{"compound": "Pt2HfMgSb2", "space_group": "P-4m2", "method": "r2SCAN+rVV10", "E_form [eV/atom]": -0.93}
{"compound": "SnZn15SrGe15Sb32", "space_group": "P-4", "method": "HSEsol", "net magnetic moment μ [μB per atom]": 0.00}